{"compound": "Bi₂Be₃S₆ (bismuth beryllium sulfide)", "space_group": "I-43m, no. 217", "method": "r2SCAN+rVV10", "volume per atom [Å3/atom]": 21.7}
{"compound": "RbNa2Pd3P2", "space_group": "R-3m", "method": "r²SCAN", "ρ [g/cm^3]": 4.96, "energy relative to the most stable decomposition products [meV atom⁻¹]": 67, "atomization energy per atom [eV per atom]": 3.25, "Fermi-level density of states [per eV per atom]": 0.32}